crystal, case, functional, remark, result
clean (100) surface of TiN, "S atom (bonded to 2 O, and to Ti of the surface) of intact adsorbed SO2, adsorbed at an areal density of 0.86/nm²", PBEsol ΔSCF on r2SCAN+rVV10 geometries, not checked against measurements, shift in S 2p3/2 core ionisation energy (binding energy plus adsorbate-free surface work function) relative to sulfur attached to 2 O in SO2 gas -7.16 eV
0.25 ML O(fcc)/Ir(111)-(2×2), "S atom (in OS; bonded to O, and to O and Ir of the surface) of reacted SOCl2 (split into ClOS (on Ir and O) and Cl (on Ir)), adsorbed at an areal density of 0.98/nm²", PBEsol ΔSCF on r2SCAN+rVV10 geometries, not checked against measurements; other products may be lower, S 2p3/2 CLS after adding the surface's pre-adsorption work function (ref. S bonded to O and 2 Cl in SOCl2 gas) -3.14 eV